Simulation summary

Compound & Symmetry & System & Method & Remark & Minimum anti-site pair energy [eV] \\
\hline
monoclinic BiLa$_{6}$Se$_{3}$ & P2$_{1}$/m & - & r²SCAN & another defect is cheaper & 3.22 \\
orthorhombic SnSr$_{2}$Se$_{4}$ & Ama2 & - & r2SCAN+rVV10 & - & 2.17 \\
monoclinic Al$_{2}$Ag$_{2}$Te$_{3}$S & C2 & - & r2SCAN+rVV10 & - & 1.26 \\
tetragonal SnAlAgSe$_{4}$ & I$\bar{4}$ & - & r2SCAN+rVV10 & - & 0.24 \\
tetradymite-type Bi$_{2}$Te$_{2}$Se & R$\bar{3}$m & - & r2SCAN+rVV10 & - & 1.46 \\
tetragonal RuLaSb$_{2}$ & P4/nmm & - & r2SCAN+rVV10 & another defect is cheaper & 2.32 \\
tetragonal PbMgP$_{2}$ & I$\bar{4}$2d & - & r2SCAN+rVV10 & - & 0.65 \\
tetragonal VNiLiO$_{4}$ & P4$_{3}$22 & elements: metals & r2SCAN+U & - & 0.10 \\
kagome-staircase V$_{2}$Ni$_{3}$O$_{8}$ & - & elements: metals & r2SCAN+U & - & 3.30 \\
trigonal Bi$_{2}$Mg$_{2}$Ba & P$\bar{3}$m1 & elements: metals & r²SCAN & another defect is cheaper & 2.89 \\
hexagonal MoVSe$_{2}$S$_{2}$ & P$\bar{6}$m2 & - & r2SCAN+rVV10 & - & 0.60 \\
η-MgZn2 & P63/mmc & - & r²SCAN & - & 1.13 \\
tetragonal Pt$_{5}$ScGe & P4/mmm & - & r²SCAN & - & 2.57 \\
Ti3Mn & Fm-3m & elements: metals & r²SCAN & - & 0.54 \\
monoclinic Mo$_{3}$GdBaKO$_{12}$ & C2 & - & r²SCAN & - & 0.04 \\
Ca5Al2Sb6 & Pbam & - & r2SCAN+rVV10 & - & 2.27 \\
O-phase AlNbTi$_{2}$ & - & - & r²SCAN & - & 0.21 \\
Co2B & I4/mcm & - & r²SCAN & another defect is cheaper & 3.96 \\
orthorhombic Rb$_{2}$SiAs$_{2}$ & Ibam & - & r²SCAN & - & 2.49 \\
orthorhombic CoMn$_{5}$ & Cmmm & - & r²SCAN & - & -0.33 \\
wolframite-type TaScO$_{4}$ & - & - & HSE & - & 1.01 \\
CaZrPd2 & P4/mmm & - & r²SCAN & - & 1.03 \\
orthorhombic NiSr$_{2}$Ge$_{3}$ & Fmmm & - & r²SCAN & - & 0.40 \\
Ca3Pd2Sn2 & Pbcm & - & r²SCAN & - & 1.28 \\
monoclinic HgAg$_{2}$SiSe$_{2}$S$_{2}$ & C2 & - & r2SCAN+rVV10 & - & 0.12 \\
hexagonal Al$_{3}$Zr$_{4}$C$_{6}$ & P6$_{3}$/mmc & - & r²SCAN & - & 3.21 \\
rhombohedral IrFe$_{3}$Si$_{4}$ & R3 & - & r²SCAN & - & -0.10 \\
tetragonal SnMgAg$_{2}$S$_{4}$ & P$\bar{4}$2m & - & r²SCAN & - & 0.27 \\
MgZn4O5 & P3m1 & - & r²SCAN & - & -0.05 \\
orthorhombic Al$_{4}$FeMn & Cmmm & elements: metals & r²SCAN & - & -0.47 \\
monoclinic SnGeTe$_{2}$ & Pm & - & r²SCAN & - & -0.06 \\
monoclinic Fe$_{3}$Mn$_{7}$ & P2$_{1}$ & - & r²SCAN & - & -0.31 \\